Simulation summary

polar orthorhombic (Pca21) HfO2 with Se on 3.12% of the anion sites (stress-free, Hf32O62Se2 cell) was studied in DFT-r2SCAN (remark: not checked against measurements), where its cell length a equals 5.285 Å, its unit-cell parameter b equals 5.079 Å and its cell parameter c equals 5.085 Å.
Within DFT-r2SCAN, layered hexagonal (held flat) Al0.75Sc0.25N with Zr on 6.25% of the cation sites and compensating vacancies on 2.08% of the cation sites (clamped to the wurtzite phase's (0001) plane at -3% biaxial strain, one quasi-random Al32Sc12Zr3N48 cell) (remark: not checked against measurements) is found to have a cell length a of 3.180 Å and a cell parameter c of 4.762 Å.
Within DFT-PBEsol, an anatase cell of 16 TiO$_2$ units in which boron replaces 1 of the titanium atoms and fluorine replaces 1 of the oxygen atoms (most stable of the configurations tested, unstressed, P1 space group, axes in the ideal anatase setting with a ≤ b) (remark: not checked against measurements) is found to have an a-axis length of 3.777 Å, a b lattice parameter of 3.784 Å, a unit-cell edge length c of 9.477 Å, a cell volume divided by the number of formula units of 33.86 Å³ and a maximum deviation from 90° of the angles between lattice vectors of 1.0 °.
Se-for-anion substituted Pca21 HfO$_2$, 1.56% of the anion sites (fully relaxed Hf$_{32}$O$_{63}$Se supercell) was studied in DFT-HSE06 (remark: not checked against measurements), where its cell length a equals 5.267 Å, its unit-cell parameter b equals 5.060 Å and its cell parameter c equals 5.075 Å.
TiO$_2$ (anatase, 16 f.u.) with Ti partially replaced by 1 Ga and 1 Sb (most stable configuration found, fully relaxed, Pm symmetry, ideal anatase axes, a ≤ b) was studied in r²SCAN+rVV10 (remark: not checked against measurements), where its a-axis length equals 3.779 Å, its b lattice parameter equals 3.789 Å, its unit-cell edge length c equals 9.574 Å and its cell volume divided by the number of formula units equals 34.27 Å³.
Within DFT-PBEsol, C-substituted anatase TiO$_2$ (1 C on Ti sites per 16 formula units) (stress-free, space group P1, the ideal anatase cell's axes a ≤ b) (remark: not checked against measurements) is found to have an a-axis length of 3.766 Å, a b lattice parameter of 3.795 Å, a unit-cell edge length c of 9.522 Å, a cell volume divided by the number of formula units of 34.01 Å³ and a maximum deviation from 90° of the angles between lattice vectors of 0.8 °.
Within DFT-r2SCAN, rock salt Al0.75Sc0.25N with P on 2.08% of the anion sites (relaxed lattice parameters and positions (zero stress), one Al$_{36}$Sc$_{12}$PN$_{47}$ SQS, no configurational averaging) (remark: not checked against measurements) is found to have a cell length a of 4.201 Å.
layered hexagonal (held flat) AlN with Y on 8.33% of the cation sites (clamped to the wurtzite phase's (0001) plane at +3% biaxial strain, one quasi-random Al44Y4N48 cell) was studied in DFT-PBEsol (remark: not checked against measurements), where its cell length a equals 3.269 Å and its cell parameter c equals 4.353 Å.
Mg-Hf co-doped h-BN-like Al$_{0.67}$Sc$_{0.33}$N (4.17% Mg, 4.17% Hf of cation sites), constrained to be planar (relaxed lattice parameters and positions (zero stress), one Al$_{28}$Sc$_{16}$Hf$_2$Mg$_2$N$_{48}$ SQS, no configurational averaging) was studied in DFT (LDA) (remark: not checked against measurements), where its cell length a equals 3.436 Å and its cell parameter c equals 4.263 Å.
anatase TiO2 with 2 La for Ti and 1 W for Ti in 16 formula units (lowest arrangement found, stress-free, space group P1, the ideal anatase cell's axes a ≤ b) was studied in DFT (LDA) (remark: not checked against measurements), where its a-axis length equals 3.734 Å, its b lattice parameter equals 3.804 Å, its unit-cell edge length c equals 10.262 Å, its cell volume divided by the number of formula units equals 36.43 Å³ and its maximum deviation from 90° of the angles between lattice vectors equals 0.9 °.
Within DFT-PBEsol, zinc blende Al0.75Sc0.25N with Ca on 4.17% of the cation sites and O on 4.17% of the anion sites (stress-free, one quasi-random Al34Sc12Ca2N46O2 cell) (remark: not checked against measurements) is found to have a cell length a of 4.523 Å.
Within DFT (LDA), Sr-substituted Zn$_{0.67}$Mg$_{0.33}$O in the layered hexagonal phase, kept flat, with Sr at 16.7% cation-site occupancy (relaxed lattice parameters and positions (zero stress), one Zn$_{24}$Mg$_{16}$Sr$_8$O$_{48}$ SQS, no configurational averaging) (remark: not checked against measurements) is found to have a cell length a of 3.529 Å and a cell parameter c of 4.457 Å.
Mg/W co-doped zinc-blende AlN (12.5% Mg and 4.17% W, as fractions of cation sites) (relaxed lattice parameters and positions (zero stress), one Al$_{40}$Mg$_6$W$_2$N$_{48}$ SQS, no configurational averaging) was studied in DFT (LDA) (remark: not checked against measurements), where its cell length a equals 4.400 Å.
Within DFT-PBEsol, Be/Hf co-doped zinc-blende GaN (4.17% Be and 4.17% Hf, as fractions of cation sites) (relaxed lattice parameters and positions (zero stress), one Ga$_{44}$Be$_2$Hf$_2$N$_{48}$ SQS, no configurational averaging) (remark: not checked against measurements) is found to have a cell length a of 4.497 Å.
the polar Pca2₁ phase of Hf$_{0.5}$Zr$_{0.5}$O$_2$ with 6.25 cat.% Sn ((111) epitaxial film, -2% biaxial strain, alloy modeled by one Hf$_{15}$Zr$_{15}$Sn$_2$O$_{64}$ SQS) was studied in r²SCAN+rVV10 (remark: not checked against measurements), where its cell length a equals 5.206 Å, its unit-cell parameter b equals 5.000 Å and its cell parameter c equals 5.029 Å.
Within DFT-r2SCAN, Be/Hf co-doped zinc-blende GaN (25% Be and 25% Hf, as fractions of cation sites) (relaxed lattice parameters and positions (zero stress), one Ga$_{24}$Be$_{12}$Hf$_{12}$N$_{48}$ SQS, no configurational averaging) (remark: not checked against measurements) is found to have a cell length a of 4.496 Å.
zb-Zn$_{0.67}$Mg$_{0.33}$O with 4.17% S on the anion sublattice (relaxed lattice parameters and positions (zero stress), one Zn$_{32}$Mg$_{16}$O$_{46}$S$_2$ SQS, no configurational averaging) was studied in r²SCAN+rVV10 (remark: not checked against measurements), where its cell length a equals 4.574 Å.
vacancy-compensated, anion-doped Pca2₁ ZrO$_2$ with C on 3.12% of anion sites and 3.12% of O sites empty (fully relaxed Zr$_{32}$C$_2$O$_{60}$ supercell) was studied in r²SCAN+rVV10 (remark: not checked against measurements), where its cell length a equals 5.244 Å, its unit-cell parameter b equals 5.088 Å and its cell parameter c equals 5.106 Å.
Be+Sn co-substituted rocksalt AlN (cation-site fractions: 4.17% Be, 4.17% Sn) (relaxed lattice parameters and positions (zero stress), one Al$_{44}$Be$_2$Sn$_2$N$_{48}$ SQS, no configurational averaging) was studied in r²SCAN+rVV10 (remark: not checked against measurements), where its cell length a equals 4.061 Å.
Within DFT-r2SCAN, layered hexagonal (held flat) BeO with Zn on 33.3% of the cation sites (stress-free, one quasi-random Be32Zn16O48 cell) (remark: not checked against measurements) is found to have a cell length a of 2.890 Å and a cell parameter c of 5.122 Å.
Zn-Si co-doped h-BN-like GaN (16.7% Zn, 16.7% Si of cation sites), constrained to be planar (film constrained in plane to the (0001) net of the wurtzite phase, equibiaxial strain -2%, alloy modeled by one Ga$_{32}$Zn$_8$Si$_8$N$_{48}$ SQS) was studied in DFT-PBEsol (remark: not checked against measurements), where its cell length a equals 3.090 Å and its cell parameter c equals 5.405 Å.
Within DFT-PBEsol, layered hexagonal (held flat) GaN with Be on 4.17% of the cation sites and Sn on 4.17% of the cation sites (stress-free, one quasi-random Ga44Be2Sn2N48 cell) (remark: not checked against measurements) is found to have a cell length a of 3.297 Å and a cell parameter c of 4.774 Å.
layered hexagonal AlN (layers constrained to be planar) with 16.7% of all cations replaced by Y, exclusively in alternate basal planes (fully relaxed Al$_{40}$Y$_8$N$_{48}$ supercell) was studied in DFT-PBEsol (remark: not checked against measurements), where its cell length a equals 3.419 Å and its cell parameter c equals 4.353 Å.
Within r²SCAN+rVV10, sphalerite-type Zn$_{0.67}$Mg$_{0.33}$O with Al occupying 4.17% of the cation sublattice and compensating vacancies occupying 2.08% of it (relaxed lattice parameters and positions (zero stress), one Zn$_{29}$Mg$_{16}$Al$_2$O$_{48}$ SQS, no configurational averaging) (remark: not checked against measurements) is found to have a cell length a of 4.534 Å.